Calculated properties

When KAg2SbSe4 (I-42m) (-0.5% biaxial strain in the (100) plane) is calculated with r²SCAN-L, the strain-induced change in total energy is -6.355 meV atom⁻¹ and the mean in-plane normal stress in the tension-positive convention is 0.463 GPa.

We ran optB88-vdW on ZrTe (P4/nmm) (-1.2% biaxial strain in the (001) plane) and found that its lowest optical phonon frequency at Γ (imaginary shown as negative) is 68.20 cm⁻¹.

We ran GGA-PBEsol on Ag2KSb (Fm-3m, cubic) and found that its D_calc is 6.945 g/cm3, its average nearest-neighbor distance is 3.081 Å, its lattice parameter a is 7.115 Å and its average Ag-site bond length (8 nearest neighbors) is 3.081 Å.

We ran GAM on NbTaC2 (Pmmn, orthorhombic) (remark: doubtful: it includes the strain energy of another functional's geometry) and found that its formation energy per atom is 0.0 eV atom⁻¹.